NbTa2CN2 (P3m1), B substitutional on N (next to 6 Ta), 1 in 8 by MS-PBEl → density of electronic states g(E) within roughly 0.4 eV on either side of the Fermi level 0.498 states/eV per atom
NbTaGe (Pnma) by r2SCAN+SOC → density of electronic states g(E) within roughly 0.4 eV on either side of the Fermi level 0.350 states/eV per atom
InGa3Al2As6 (C2), (100) surface, 12.1 Å film by r2SCAN+D3(BJ)-ATM → valence band maximum below the vacuum level 5.34 eV
HfNAt, sheet by HSE06 → calculated widest band gap in the vicinity of the Fermi level 2.051 eV, calculated gap between the highest occupied and lowest unoccupied levels 2.051 eV
AlIn2ScO6 (C2/m), N substitutional on O (3-fold site), 1 in 24 by HSE12s → calculated widest band gap in the vicinity of the Fermi level 3.568 eV, calculated gap between the highest occupied and lowest unoccupied levels 3.568 eV, cell spin magnetic moment 1 Bohr magnetons, maximum atom-resolved spin moment 0.746 Bohr magnetons
VCr5Pd2 (P-4m2) by PBEsol → enthalpy of formation 0.14 eV/atom
CsAuSe2S (C2/c), neutral S vacancy, 30-atom cell by HSEsol → calculated widest band gap in the vicinity of the Fermi level 1.959 eV, calculated gap between the highest occupied and lowest unoccupied levels 1.959 eV
BaMgPtGe2 (I-4m2), (100) surface, 6.6 Å film by HSE06 → work function 3.36 eV
Cs3PS3 (R3m), neutral Cs interstitial, 56-atom cell by r2SCANh → calculated widest band gap in the vicinity of the Fermi level 1.531 eV, calculated gap between the highest occupied and lowest unoccupied levels 1.314 eV, cell spin magnetic moment 1 Bohr magnetons, maximum atom-resolved spin moment 0.230 Bohr magnetons
NbBa2Li3N4 (C2/c), (001) surface, 9.6 Å film by PBEsol → valence band maximum below the vacuum level 3.13 eV
CuCNS (P63mc), Bi substituting for S, 1 in 8 by r2SCAN+D3(BJ)-ATM (remark: doubtful) → cell spin magnetic moment 0.113 Bohr magnetons, maximum atom-resolved spin moment 0.013 Bohr magnetons
WSnS4 (C2/m), sheet, 2 layers by r2SCAN+D3(BJ) (remark: doubtful) → cleavage energy Ecl 0.36 J/m^2
ThBaCs2S4 (P2/m), As substitutional on S (next to 1 Th), 6.25% As by r2SCANh (remark: doubtful) → calculated widest band gap in the vicinity of the Fermi level 1.296 eV
SrPd2Si2 (I4/mmm), (100) surface, 4.3 Å film by HSE06 → calculated Eg 0.00 eV
SnNi3Sc4 (C2/m) by r2SCAN → volumetric mass density 5.706 g/cm³, nearest-neighbor distance averaged over all atoms 2.704 Å, average distance between Sn and its 14 nearest neighbours 3.040 Å
Cd2SrK2O4 (C2/m), neutral O interstitial, 27-atom cell by PBEsol → calculated widest band gap in the vicinity of the Fermi level 1.074 eV, calculated gap between the highest occupied and lowest unoccupied levels 1.074 eV